Computed values

HSE06-D3//r²SCAN+rVV10 predicts that H2O adsorbed on hydroxylated hexagonal La2O3(0001), with 10.0 OH per nm² (coverage 0.83 per nm², intact) (remark: not checked against measurements; one of several forms of this termination; the surface is metastable, as it has a lower form) has an E$_{slab}$+ads − E$_{slab}$ − E$_{ads}$,free of -0.91 eV.

RPBE-D3//r²SCAN+rVV10 predicts that AlMe3 adsorbed on fluorinated rutile TiO2(110), with 5.2 terminal F and 5.2 bridging F per nm² (coverage 0.87 per nm², intact) (remark: not checked against measurements; the gap nearly closes, so it's sensitive to the cell and method; depends on the slab's thickness; counts from the monomer, though the vapour can be largely dimers; the surface is metastable, as it has a lower form; at best metastable, as a reacted form is lower in r2SCAN+rVV10) has an E$_{slab}$+ads − E$_{slab}$ − E$_{ads}$,free of -0.44 eV.

HSE06-D3//r²SCAN+rVV10 predicts that Cl* on Si(100)-(2×1) (1 OH + 1 H per dimer, all OH on the same side of the row) (coverage 0.85 per nm²) (remark: not checked against measurements; a bond of the surface opens) has an E$_{slab}$+ads − E$_{slab}$ − E$_{ads}$,free of -2.16 eV and an adsorption energy relative to ½ Cl$_2$ of -0.84 eV.

r²SCAN+rVV10 gives SbBr$_3$ adsorbed on the α-cristobalite SiO$_2$ (101) surface (4.9 single silanols nm⁻²) (coverage 0.61 per nm², intact) (remark: this method missed its lab check) an E$_{slab}$+ads − E$_{slab}$ − E$_{ads}$,free of -0.70 eV.